DFT results

crystal, symmetry, system, theory, remark, result
hexagonal Yb3AuIn3Ge2, #189, -, GAM, -, density of states within about 0.2 eV of the Fermi energy 0.355 states/eV per atom
cubic Ca2HgSn, #225, "Cd-for-Hg substitution, sublattice concentration 1/8", hybrid DFT (HSE06), -, substitutional energy 0.51 eV
InGa4AlSb6, P2, "Te substituting for Sb (next to 1 Al, 2 Ga and 1 In), 1 in 24", PET-OMAD-S (machine-learned potential), -, substitutional energy -0.36 eV
trigonal HfZrPtS6, #156, "neutral S-site vacancy (site 1 of 6), cell size N_atoms = 36", r2SCAN+D3(BJ), "doubtful: the moment doesn't fit the electron count, so bands are partly filled on this k-mesh", total spin moment per cell 1.129 μB; largest local spin magnetic moment μ_spin 0.110 μB
tetragonal WAgCu, #107, -, EAM (force field), -, Voigt–Reuss–Hill shear modulus 39.45 GPa; Young's modulus (Voigt–Reuss–Hill average) 106.9 GPa; elastic stiffness coefficient c11 218.3 GPa; elastic stiffness coefficient c12 70.27 GPa; elastic stiffness coefficient c13 102.7 GPa; elastic stiffness coefficient c33 134.9 GPa
trigonal TiNbCAs, #164, "B-for-C substitution (next to 6 Nb), sublattice concentration 1/8", DFT (PBEsol), -, density of states within about 0.4 eV of the Fermi energy 0.336 states/eV per atom
orthorhombic MoReS2Te2, #44, "neutral Te on the S site (next to 2 Mo and 1 Re), pure-element reservoirs, 24-atom supercell", DFT (r2SCAN), -, E_form 1.29 eV
tetragonal Ba5Bi2O2, #123, "Se-for-Bi substitution (12-fold site), sublattice concentration 1/8", rev-vdW-DF2, "doubtful: the moment doesn't fit the electron count, so bands are partly filled on this k-mesh", total spin moment per cell 0.750 μB; largest local spin magnetic moment μ_spin 0.015 μB
cubic VMn2As, #225, -, PET-OMat-S (machine-learned potential), -, longitudinal sound velocity v_l (polycrystalline) 6.423 km s⁻¹; v_t (polycrystal) 3.234 km s⁻¹; Debye characteristic temperature from elastic data 475.0 K
(110) cubic TiV2Ru surface, #216, slab thickness = 4.2 Å, DFT (PBEsol), -, density of states within about 0.2 eV of the Fermi energy 1.285 states/eV per atom
YRuIrSi2, I-4m2, "neutral Ru vacancy, 25-atom cell", SG4, -, density of states within about 0.4 eV of the Fermi energy 0.410 states/eV per atom
TaMoN, P4/nmm, "Zr substituting for Ta, 1 in 8", rMS-RPBEl, doubtful: it includes the strain energy of another functional's geometry, substitutional energy -1.35 eV
tetragonal CaPdPtGe2, #129, -, PET-MAD-S 1.6 (machine-learned potential), -, formation energy -0.80 eV per atom
cubic Be4CoAl, #216, "Ir-for-Co substitution, sublattice concentration 1/8", r2SCAN+rVV10, -, substitutional energy -1.56 eV
Mg3RhAg2, -, "(101)-cut slab, approximately 9 Å thick, indexed in the unit cell of the ordered structure", DFT (PBEsol), -, unit-cell parameter a 3.154 Å; b-axis length 10.52 Å; average distance from each atom to its closest neighbor 2.714 Å; vertical distance between the top and bottom atoms 8.184 Å
cubic AgBC4N4, #215, "Ni-for-N substitution, sublattice concentration 1/16", DFT (PBEsol), -, total spin moment per cell 1 μB; largest local spin magnetic moment μ_spin 0.298 μB
MoSe3, Cmcm, -, DFT (LDA), doubtful: it includes the strain energy of another functional's geometry, formation energy -0.05 eV per atom
GdScSb, P4/nmm, -, PBEsol+SOC, -, density of states within about 0.2 eV of the Fermi energy 1.012 states/eV per atom; largest local spin magnetic moment μ_spin 6.836 μB; maximum absolute local orbital moment 0.077 μB
RhIn2, -, "(10-10)-cut slab, around 13 angstroms thick, outermost indium swapped out for magnesium", HSE12s, -, WF 3.62 eV
Sc4Ir2Rh, R-3m, -, v2-sregTM, -, density of states within about 0.2 eV of the Fermi energy 0.578 states/eV per atom
Sr2BN2F, Pnma, "Al substituting for B, 12.5% Al", DD-r2SCANH, -, computed largest eigenvalue gap in the neighborhood of the Fermi level 4.368 eV; computed occupied-unoccupied gap 4.368 eV
tetragonal BaZn2GeSi, #107, "neutral Zn on the Si site, pure-element reservoirs, 25-atom supercell", DFT (r2SCAN), -, E_form 0.23 eV
rhombohedral SrIn2SnO6, #146, -, B1WC, -, computed largest eigenvalue gap in the neighborhood of the Fermi level 2.770 eV; computed occupied-unoccupied gap 2.770 eV
hexagonal Zr2Co3Al, #194, -, EAM (force field), -, elastic stiffness coefficient c44 35.35 GPa; Poisson's ratio from the Hill-averaged bulk and shear moduli 0.353; longitudinal sound velocity v_l (polycrystalline) 5.263 km s⁻¹; v_t (polycrystal) 2.511 km s⁻¹; Debye characteristic temperature from elastic data 340.4 K